Computed values

We ran HSE06 on TiAu2 (I4/mmm) (-2.4% biaxial strain in the (100) plane) and found that its magnetic moment is 0.2 μB/atom.
When InCu2Mg3 (P4/mmm) (+0.75% (001) biaxial strain) is calculated with LDA, the electronic density of states near the Fermi level (within about 0.2 eV) is 0.298 states/eV per atom.